Ir6Al2B (Fm-3m), (111) surface, 18.1 Å film by PBEsol → density of states within about 0.2 eV of the Fermi level 0.651 states/eV per atom
cubic IrSn2(311) slab (Fm-3m, cubic), t_film = 7.7 Å by HSEsol → theoretical band gap 0.00 eV; vs observed: bulk IrSn2 (Fm-3m): band gap 0 eV (a metal, no gap)
B2 ruthenium aluminide (Pm-3m, cubic), Rh_Ru, substitution level 1/16 by HISS → density of states within about 0.4 eV of the Fermi level 0.492 states/eV per atom
rhombohedral AgCuZn2(11-20) slab (R-3m, rhombohedral), t_film = 4.1 Å by SOGGA → work function 3.89 eV
rhombohedral ordered Hf0.375Zr0.625N (R-3m, rhombohedral), Cl_N (next to 3 Hf and 3 Zr), substitution level 1/16 by r2SCAN+SOC (remark: doubtful: it includes the strain energy of another functional's geometry) → substitution energy 4.38 eV
rhombohedral Sc4PtNi2Au(11-20) slab (R-3m, rhombohedral), t_film = 11.4 Å by r2SCAN → work function 3.54 eV
monoclinic sodium yttrium oxide (C2/c, monoclinic), neutral Na_Y (site 2 of 2), 32-atom supercell, referenced to the pure elements by r2SCAN (remark: doubtful: it includes the strain energy of another functional's geometry) → formation energy 9.37 eV
LaCuO3 (R-3c), Cd substituting for Cu, 25% Cd by r2SCAN → lattice constant a 5.612 Å, lattice constant c 13.36 Å, mean distance from the doped site to its 6 nearest neighbours 2.143 Å, change in volume per atom 6.067 %
trigonal AlGeTe3 (P-31m, trigonal) by HSE06+D3 → theoretical band gap 1.74 eV
orthorhombic CaMgS2 (Pmmn, orthorhombic) by PET-OMat-S (machine-learned potential) → volume 21.8 Å³/atom
hexagonal ordered HfAs0.5P0.5 (P6_3/mmc, hexagonal), neutral As_P, supercell size: 32 atoms by r2SCAN → mean outward shift of the defect site's first shell of neighbours 0.071 Å, largest shift of a host atom 0.073 Å
cubic Ti6Rh7Al16 (Fm-3m, cubic), Ni_Rh (site 1 of 2), substitution level 1/7 by BEEF-vdW → density of states within about 0.4 eV of the Fermi level 0.518 states/eV per atom
trigonal CsFeMo2O8 (P-3, trigonal), neutral Fe_Mo, 36-atom supercell, referenced to the pure elements by r2SCAN (remark: not the ground state) → formation energy 5.55 eV
tetragonal Rh8Pd(100) slab (I4/mmm, tetragonal), t_film = 8.0 Å by PBEsol+DMFT → theoretical band gap 0.00 eV
tetragonal Pt4Cu3(100) slab (I4/mmm, tetragonal), t_film = 6.8 Å by r2SCAN → surface energy 1.86 J/m2
In5AsSb4 (Cm), neutral As-on-In antisite (next to 2 As and 2 Sb), 30-atom cell, from the pure elements by r2SCAN → formation energy 1.66 eV